DFT results

Compound; Case; Theory; Remark; d_min(O-Al) at the O solute [angstrom]; d_min(O-Sc) at the O solute [angstrom]; Atoms-in-molecules (AIM) charge of the O solute atom [e]; Voronoi polyhedral volume of the O solute atom [Å^3]
O_i at the Al3Sc(111)/w-AlN(000-1) (N-terminated) commensurate interface; energetically preferred site, 1.16 nm² of interface per solute atom, 4:13 surface cells matched at 13.9°, mismatch strain of 3.2% and 3.2% taken up by AlN; r2SCAN; an idealized interface, with no sites tried inside the AlN; 1.84; 2.12; -1.70; 11.7